crystal & space group & system & theory & remark & result & experiment \\
\hline
platinum monosulfide (PtS) & P4_2/m, No. 84 & sodium dopant on a platinum site (site 1 of 3), 1 in 16 & r2SCAN meta-GGA & - & computed maximum bandgap in the neighbourhood of the Fermi energy 0.295 eV; computed gap between the highest occupied and lowest unoccupied levels 0.000 eV & undoped PtS (tetragonal, B17, P42/mmc): optical gap 0.8 eV (polycrystal) \\
Y3Sb & P1 & neutral H interstitial, 32-atom cell & r2SCAN meta-GGA & - & density of states within about 0.4 eV of the Fermi energy 1.176 states/eV per atom & - \\
platinum monoboride (PtB) & - & thin (11-20)-oriented layer, about 9 Å thick, with Pd for the outermost Pt & HSE06 hybrid DFT & - & computed bandgap energy 0.00 eV & - \\
ScZrRuFe (110) & F-43m, No. 216 & 6.7 Å film & HSE06 hybrid DFT & doubtful: it includes the strain energy of another functional's geometry & E_surf 1.50 J/m2 & - \\
Rb2K4Tl2SeCl7 & C2/m, No. 12 & close pair & HSE06 hybrid DFT & - & computed maximum bandgap in the neighbourhood of the Fermi energy 3.083 eV; computed gap between the highest occupied and lowest unoccupied levels 0.995 eV; pair interaction energy (negative = attractive) -0.601 eV & - \\
Cs2TlAs (010) & Amm2, No. 38 & 11.2 Å film & DFT (PBEsol) & - & conduction band minimum below the vacuum level 1.76 eV & - \\
TiCu2Al & P4mm, No. 99 & neutral titanium-site vacancy (site 2 of 3), 48-atom cell, from the pure elements & DFT (PBEsol) & doubtful & defect formation energy 3.27 eV & - \\
Ce2Si7 & Cmmm, No. 65 & - & HSE06 hybrid DFT & - & computed bandgap energy 0.00 eV & - \\
CaZn11 & I4_1/amd, No. 141 & neutral zinc-site vacancy (site 1 of 3), 24-atom cell, Ca-rich & DFT-LDA & doubtful: it includes the strain energy of another functional's geometry & defect formation energy 1.39 eV & - \\
Ba2SrAu & P4/mmm, No. 123 & - & HSE06 hybrid DFT & - & density of states within about 0.4 eV of the Fermi energy 0.876 states/eV per atom & - \\
MgCu2 (10-10) & P6_3/mmc, No. 194 & 8.5 Å film & HISS & doubtful: it includes the strain energy of another functional's geometry & E_surf 1.20 J/m2 & - \\
Ca3CrN3 (001) & Cmcm, No. 63 & 12.5 Å film & r2SCAN meta-GGA & doubtful & net spin moment 0.14 Bohr magnetons per atom & - \\
Zr4VCN4 (110) & I4mm, No. 107 & 6.8 Å film & PBEsol+DMFT & - & highest long-lived on-site d-electron moment in the paramagnetic (PM) phase 1.494 μ_B; maximum equal-time d-shell moment 2.193 μ_B & - \\
CuAu-type NiPt & - & aluminum dopant on a nickel site, 1 in 16 & DFT (PBEsol) & - & density of states within about 0.4 eV of the Fermi energy 1.438 states/eV per atom; spin polarisation of the electronic states near the Fermi level -31.98 %; total spin magnetic moment of the cell 14.32 μ_B; maximum site-projected spin moment 0.683 μ_B & - \\
Ti2MoGe2Si4 & C222, No. 21 & - & r2SCAN meta-GGA & - & a-axis lattice constant 4.754 Å; unit-cell edge length b 8.268 Å; c-axis lattice parameter 6.546 Å; density ρ 5.800 g/cm³; mean NN distance 2.546 Å; separation of the closest pair of atoms 2.502 Å & - \\
CuAgSn8 & C222, No. 21 & - & DFT (PBEsol) & - & cell volume per atom 24.1 A^3/atom & - \\